Computed values

When a (010)-oriented surface of rubidium metavanadate (RbVO3) [No. 57] (22.6 Å thin film) is calculated with BLYP, the EA is 2.95 eV.
When AgInZr6 [No. 200] is calculated with HISS, the DOS within ~0.4 eV of E_F is 0.630 states/eV per atom.
We ran r²SCAN on Co3GaZr8 [No. 89] and found that its ρ is 7.195 g cm⁻³, its average nearest-neighbour interatomic distance is 2.697 angstrom, its a is 6.464 angstrom, its c-axis length is 5.392 angstrom, its mean Co–neighbor distance (10 nearest neighbors) is 2.732 angstrom and its mean Ga–neighbor distance (10 nearest neighbors) is 2.799 angstrom.
When a neutral V(In) center in Ga2InTi5 [No. 140] (32-atom supercell, referenced to the pure elements) is calculated with GGA-PBEsol, the E_form is 2.47 eV.
We ran MACE-MPA-0 (machine-learned potential) on FeMn4Ni5 [No. 12] (remark: without LO-TO splitting) and found that its highest Γ-point phonon frequency is 253 cm-1.
When Ga7InN8 [No. 6] is calculated with B3LYP, the calculated largest E_g near the Fermi energy is 2.985 eV and the calculated HOMO-LUMO gap is 2.985 eV.
When a (10-11)-oriented Fe6HfSn6 surface [No. 191] (4.1 Å thin film) is calculated with r²SCAN (remark: not the ground state), the magnetic moment is 1.35 μB/atom.
When a (010)-oriented LaN2OTa surface [No. 26] (11.3 Å thin film) is calculated with HISS (remark: doubtful: it includes the strain energy of another functional's geometry), the specific surface energy is 1.77 J m-2.
When a (110) film of CsH2N (about 10 Å thick (on the ordered crystal's own axes), with Li for the outermost H) is calculated with GGA-PBEsol, the EA is 1.37 eV.
We ran HSE06 on a (100)-oriented CoNi2Pt surface [No. 119] (5.4 Å thin film) and found that its calculated bandgap energy is 0.00 eV.
We ran GGA-PBEsol on a Cr(Fe) center (site 1 of 3) in Fe6Ni2PdPt3 [No. 123] (x_Cr = 4.17%) (remark: doubtful) and found that its DOS within ~0.4 eV of E_F is 0.840 states/eV per atom, its spin polarisation of the electronic states near the Fermi level is -43.23 %, its net magnetic moment of the simulation cell (spin only) is 71.42 μB and its highest spin magnetic moment among all atomic sites is 2.897 μB.
When a sheet of Br6ReTl2 [No. 12] (1 monolayer) is calculated with SCAN (remark: not the ground state), the calculated bandgap energy is 1.53 eV.
We ran OFR2 on Cd substituting for Ag (5-fold site) in La2Ag3InAl4 [P-4m2] (1 in 12) (remark: doubtful: it includes the strain energy of another functional's geometry) and found that its substitution energy E_sub is 0.20 eV.
When a neutral Ti vacancy (site 1 of 2) in Ti2NbSn [Ama2] (32-atom cell, from the pure elements) is calculated with r²SCAN, the E_form is 1.80 eV.
When a (110)-oriented BeGeSb2 surface [No. 122] (10.3 Å thin film) is calculated with r2SCAN+D3(BJ) (remark: doubtful: the gap is so narrow that the bands may be crossed or inverted), the calculated minimum direct band gap is 0.442 eV.
When a neutral V(Os) center in Os2Si2U [No. 12] (30-atom supercell, referenced to the pure elements) is calculated with LDA (remark: doubtful: it includes the strain energy of another functional's geometry), the E_form is 1.81 eV.
When a (11-20)-oriented AlCoTi2 surface [No. 160] (7.1 Å thin film) is calculated with r²SCAN (remark: doubtful), the DOS within ~0.2 eV of E_F is 0.675 states/eV per atom, the spin polarisation of the electronic states near the Fermi level is -3.59 % and the highest spin magnetic moment among all atomic sites is 1.647 μB.
We ran vdW-DF2 on a (110)-oriented FeRhTi4 surface [No. 123] (6.4 Å thin film) and found that its DOS within ~0.2 eV of E_F is 1.333 states/eV per atom.
When the (001) surface of NbRhPt3 [Cmcm] (7.7 Å film) is calculated with r²SCAN, the WF is 4.98 eV.
When Cd substituting for Nb in monoclinic AlNbO4 [C2/m] (1 in 6) is calculated with HSE06 (remark: doubtful), the calculated largest E_g near the Fermi energy is 1.851 eV, the calculated HOMO-LUMO gap is 0.580 eV, the net magnetic moment of the simulation cell (spin only) is 1 μB and the highest spin magnetic moment among all atomic sites is 0.938 μB.
We ran HSE06 on the (101) surface of CaPd4Sn2 [I4/mcm] (11.6 Å film) (remark: doubtful: it includes the strain energy of another functional's geometry) and found that its specific surface energy is 1.13 J m-2.
We ran SOGGA on Zr2CoGe [P21/m] (remark: doubtful: it includes the strain energy of another functional's geometry) and found that its formation enthalpy is -0.67 eV atom⁻¹.
When a Zr(Sc) center in Cu2Ga2ScY [No. 164] (1 of 6 replaced) is calculated with HSE06, the substitution energy E_sub is 0.26 eV.
We ran DD-RSH-CAM on a neutral Cr(i) center in Cl4CrLi2 [No. 15] (calculated in a cell of 28 atoms) (remark: not the ground state) and found that its net magnetic moment of the simulation cell (spin only) is 22 μB and its highest spin magnetic moment among all atomic sites is 4.313 μB.
When a neutral Al(i) center in AgAl3Ge2La3 [No. 157] (calculated in a cell of 27 atoms) is calculated with r²SCAN, the maximum atomic displacement in the host lattice is 1.091 angstrom.
We ran r2SCAN+D3(BJ)+SOC on a neutral Hf(Sc) center (next to 12 Al and 4 Sc) in Al8HfSc3 [No. 8] (36-atom supercell, referenced to the pure elements) (remark: doubtful: it includes the strain energy of another functional's geometry) and found that its E_form is 0.16 eV.
We ran r²SCAN on a P(Se) center in Ag3NO3Se [No. 161] (1 of 4 replaced) and found that its a is 8.410 angstrom, its c-axis length is 11.41 angstrom, its ⟨d⟩ from the doped site to its 4 NNs is 1.576 angstrom and its ΔV_atom/V_atom is -2.476 %.
We ran r²SCAN on AlCo2Cu2 [No. 166] and found that its lowest zone-center optical phonon frequency (negative if imaginary) is 87.09 cm-1.
When the (001) surface of Hf2CuSi4 [Cmcm] (3.6 Å film) is calculated with LDA (remark: doubtful: it includes the strain energy of another functional's geometry), the specific surface energy is 2.13 J m-2.
When the (100) surface of LaIr2Ga2 [P4/nmm] (4.3 Å film) is calculated with BLYP, the WF is 3.13 eV.
We ran GGA-PBEsol on Hf substituting for Ti in MoSi2-type Ti2Pd [I4/mmm] (1 in 18) and found that its substitution energy E_sub is 0.09 eV.
We ran HSE06 on Cu2LaSbO2SSe [Imm2] and found that its enthalpy of mixing ΔH_mix from the P4mm end members Cu2Sb2O2SSe and Cu2La2O2SSe is -51.51 meV atom⁻¹.